We ran DFT (r2SCAN) on amorphous AlErO3 on GaN (remark: a learned potential made the glass) and found that its dielectric film density is 6.21 g/cm^3 and its ion-clamped dielectric constant of the insulator is 3.23.
We ran DFT (r2SCAN) on the interface between amorphous Ba₀.₈Zr₀.₂O₁.₂ and GaN (remark: a learned potential made the glass) and found that its dielectric film density is 5.00 g/cm^3 and its ion-clamped dielectric constant of the insulator is 3.48.
We ran DFT (r2SCAN) on the interface between amorphous Sc₀.₇Nb₀.₃O₁.₈ and 4H-SiC (remark: a learned potential made the glass) and found that its dielectric film density is 3.78 g/cm^3 and its ion-clamped dielectric constant of the insulator is 3.98.
We ran DFT (r2SCAN) on the interface between amorphous Ba₂Nb₂O₇ and 4H-SiC (remark: a learned potential made the glass) and found that its dielectric film density is 4.59 g/cm^3 and its ion-clamped dielectric constant of the insulator is 3.34.
We ran DFT (r2SCAN) on the interface between amorphous Ga₀.₉Hf₀.₁O₁.₅₅ and GaN (remark: a learned potential made the glass) and found that its dielectric film density is 5.55 g/cm^3 and its ion-clamped dielectric constant of the insulator is 3.50.
When the interface between amorphous Al₀.₇Ga₀.₃O₁.₅ and GaN is calculated with DFT (r2SCAN) (remark: a learned potential made the glass), the dielectric film density is 3.42 g/cm^3 and the ion-clamped dielectric constant of the insulator is 2.77.
We ran DFT (r2SCAN) on the interface between amorphous Al₀.₆Mg₀.₄O₁.₃ and GaN (remark: a learned potential made the glass) and found that its dielectric film density is 2.86 g/cm^3 and its ion-clamped dielectric constant of the insulator is 2.67.
When amorphous Ga0.8Sr0.2O1.4 on GaN is calculated with DFT (r2SCAN) (remark: a learned potential made the glass), the dielectric film density is 4.69 g/cm^3 and the ion-clamped dielectric constant of the insulator is 3.17.